Computed values

## tetragonal Au₃Li (I4/mmm, tetragonal), +2.25% biaxial strain in the (001) plane, other dimensions held
PET-MAD-S 1.6 (machine-learned potential) results
elastic strain energy: 9.336 meV per atom
direction-averaged in-plane stress σ_ip (positive for tension): 3.838 GPa

## cubic CaB₆ (Pm3̄m, cubic), +0.8% biaxial strain in the (110) plane
r2SCAN+rVV10 results
elastic strain energy: 1.220 meV per atom
direction-averaged in-plane stress σ_ip (positive for tension): 2.398 GPa

## monoclinic MgCaH₄ (P2₁/m, monoclinic), -0.75% biaxial strain in the (010) plane
GGA-PBE results
elastic strain energy: 0.372 meV per atom
direction-averaged in-plane stress σ_ip (positive for tension): -0.565 GPa

## orthorhombic Ga₂In₂PSb₃ (Amm2, orthorhombic), +0.8% biaxial strain in the (001) plane
GGA-PBEsol results
elastic strain energy: 0.801 meV per atom
direction-averaged in-plane stress σ_ip (positive for tension): 0.576 GPa

## rhombohedral SnGe (R3̄m, rhombohedral), +2.25% uniaxial strain along [11-20]
GFN1-xTB (tight binding) results
elastic strain energy: 2.571 meV per atom
σ_uniaxial (tensile > 0): 1.296 GPa

## VTaC2 (R-3m), +3% biaxial strain in the (10-10) plane, other dimensions held
GGA-PBE results
remark: doubtful
elastic strain energy: 37.79 meV per atom

## orthorhombic GeSi₂O₆ (C222, orthorhombic), -1.6% biaxial strain in the (001) plane
GGA-PBEsol results
elastic strain energy: 2.824 meV per atom
direction-averaged in-plane stress σ_ip (positive for tension): -1.844 GPa

## PtNi3AuZn3 (P-4m2), +1.6% biaxial strain in the (100) plane, other dimensions held
GGA-PBE results
elastic strain energy: 6.635 meV per atom
direction-averaged in-plane stress σ_ip (positive for tension): 4.934 GPa

## rhombohedral AlBiO₃ (R3m, rhombohedral), +2.4% biaxial strain in the (0001) plane
revTPSS results
elastic strain energy: 14.03 meV per atom
direction-averaged in-plane stress σ_ip (positive for tension): 8.340 GPa

## rock-salt CsCl, -1% biaxial strain in the (001) plane
GGA-PBEsol results
elastic strain energy: 1.206 meV per atom
direction-averaged in-plane stress σ_ip (positive for tension): -0.411 GPa

## rhombohedral GaP (R3̄m, rhombohedral), +3.6% biaxial strain in the (0001) plane, other dimensions held
GFN1-xTB (tight binding) results
elastic strain energy: 21.22 meV per atom
direction-averaged in-plane stress σ_ip (positive for tension): 3.600 GPa

## In7NP6 (Imm2), +2.4% shear strain between [010] and [001]
DFT-LDA results
elastic strain energy: 1.962 meV per atom
shear stress component: 1.116 GPa

## wurtzite AlAs, +3.6% biaxial strain in the (10-10) plane, other dimensions held
PET-OMat-S (machine-learned potential) results
elastic strain energy: 29.30 meV per atom
direction-averaged in-plane stress σ_ip (positive for tension): 5.022 GPa

## rhombohedral GaIn₃As₄ (R3m, rhombohedral), +3.6% uniaxial strain along [0001]
rev-vdW-DF2 results
elastic strain energy: 9.456 meV per atom
σ_uniaxial (tensile > 0): 3.009 GPa

## zinc-blende ZnS (F4̄3m, cubic), +0.5% biaxial strain in the (111) plane
DFT-LDA results
elastic strain energy: 0.476 meV per atom
direction-averaged in-plane stress σ_ip (positive for tension): 0.804 GPa

## wurtzite MgTe (P63mc), +1.5% biaxial strain in the (10-10) plane
RPBE results
elastic strain energy: 2.321 meV per atom
direction-averaged in-plane stress σ_ip (positive for tension): 0.759 GPa